Q: What does rev-vdW-DF2 give for the band of the antisymmetric C-H stretch of CH2 bonded to C and Si (mixed with the antisymmetric C-H stretch of CH2 bonded to two C; one mode per cell) at the reacting site after the step Si-H* + Si(nPr)(OMe)3 → Si-Si(nPr)(OMe)2* + MeOH on Si(100)-(2×1):H with one H bonded to each Si of every dimer (cell covering 1.2 square nanometres) (remark: the product may have lower forms)?
A: The harmonic wavenumber is 2959 cm^-1.

Q: What does rev-vdW-DF2 give for the band of the rock of SiH2 bonded to Si (mixed with the wag of SiH2 bonded to Si; one mode per cell) at the reacting site after the step Si2H6(g) → Si2H5* + H* (at the two atoms of one dimer (bare Si and bare Si)) on clean Si0.75Ge0.25(001)-2×1 (cell covering 2.4 square nanometres) (remark: the product may have lower forms)?
A: The harmonic wavenumber is 495 cm^-1.

Task: estimate the r²SCAN+rVV10 result for the band of the rock of SiH3 bonded to Si (2 modes per cell) at the reacting site after the step Si2H6(g) → Si2H5* + H* (at neighbouring atoms of two dimers in one row (bare Ge and bare Ge)) on clean Ge(001)-(2×1) surface (cell covering 2.6 square nanometres) (remark: the product may have lower forms).
Answer: intensity-weighted band centre (harmonic) 509 cm^-1 and harmonic frequency with H replaced by D 383 cm^-1

Task: estimate the RPBE at r²SCAN's lattice result for a complex of an interstitial H atom and Si substituting for Hf in hafnium(IV) oxide (HfO2) (Pca21, No. 29) (charge -1, C1 symmetry, local vibrational mode: the 3rd highest of 6, a bend or wag of H across its bond to Si).
Answer: harmonic wavenumber 922 cm^-1

Task: estimate the r²SCAN result for an interstitial N atom in hafnium zirconate (HfZrO4) (Pc, No. 7) (polar orthorhombic phase, Hf and Zr in alternate (001) planes, charge +1, C1 symmetry, local vibrational mode: the only one) (remark: its lab check passed, but had no case like this).
Answer: harmonic wavenumber 1016 cm^-1, harmonic wavenumber after ¹⁴N → ¹⁵N isotopic substitution at the defect N atom 994 cm^-1 and harmonic LVM frequency with one ¹⁶O located 1.40 Å from the defect N replaced by ¹⁸O 1002 cm^-1

Task: estimate the GGA-PBEsol result for the band of the Ga-F stretch of F bonded to Ga (6 modes per cell) on GaN(10-10), with one F on each top Ga and one H on each top N (cell covering 1.0 square nanometres).
Answer: intensity-weighted band centre (harmonic) 635 cm^-1

Task: estimate the r²SCAN+rVV10 result for the band of the O-H stretch of hydrogen-bonded OH bonded to Si (the higher in wavenumber of 2 such; one mode per cell) at the reacting site after the step O-H* + HfCp(NMe2)3 → O-Hf(C5H5)(NMe2)2* + HNMe2 on OH-terminated α-cristobalite SiO2(101) with 4.9 single Si-OH groups per nm² (cell covering 1.6 square nanometres) (remark: such values missed their lab check in r2SCAN+rVV10; the product may have lower forms).
Answer: harmonic wavenumber 3538 cm^-1 and harmonic frequency with H replaced by D 2578 cm^-1

Task: estimate the PBEsol at r²SCAN's lattice result for a complex of an interstitial F atom and a Si antisite on the C site in 4H-carborundum (4H polytype, charge +1, Cs symmetry, local vibrational mode: the highest of 2, in a phonon gap) (remark: its lab check passed, but had no case like this).
Answer: harmonic wavenumber 688 cm^-1

Q: What does RPBE at r²SCAN's lattice give for a complex of an O interstitial and W substituting for In in indium gallium zinc oxide (InGaZnO4) (P2/m, No. 10) (Ga and Zn ordered in rows, charge +3, C1 symmetry, local vibrational mode: the only one found about its light atoms, mainly a stretch of O-O) (remark: its lab check passed, but had no case like this; further local modes may be missing)?
A: The harmonic wavenumber is 953 cm^-1.

Task: estimate the r²SCAN result for B on Si's site next to Hf on Si's site in beta-Si3N4 (P63/m) (charge -1, C1 but nearly Cs symmetry, local vibrational mode: the 3rd highest of 3, in a phonon gap) (remark: its lab check passed, but had no case like this; may lie within the host's longitudinal optical band).
Answer: harmonic wavenumber 772 cm^-1, harmonic local-mode frequency with boron-10 substituted for the defect's boron-11 atom 779 cm^-1 and mode wavenumber in the harmonic approximation (one N 1.78 Å from the defect's B labelled as ¹⁵N rather than ¹⁴N) 767 cm^-1

Task: estimate the rev-vdW-DF2 result for the band of the rock of CH3 bonded to C (mixed with the C-C stretch of CH3 bonded to C; the 3rd highest in wavenumber of 3 such; 3 modes per cell) at the reacting site after the step AsH2C(CH3)3(g) → AsHC(CH3)3* + H* (at two bonded surface atoms (bare Al and bare As)) on clean AlAs(110) (cell covering 1.4 square nanometres) (remark: the product may have lower forms).
Answer: intensity-weighted band centre (harmonic) 925 cm^-1

Q: What does rev-vdW-DF2 give for the band of the antisymmetric C-H stretch of CH3 bonded to N (the higher in wavenumber of 2 such; 7 modes per cell) at the reacting site after the step Hf(NMe2)4 → Hf(NMe2)3* + NMe2* on pristine Ru(0001) (cell covering 1.0 square nanometres) (remark: such values missed their lab check in r2SCAN+rVV10; the product may have lower forms)?
A: The intensity-weighted band centre (harmonic) is 2924 cm^-1.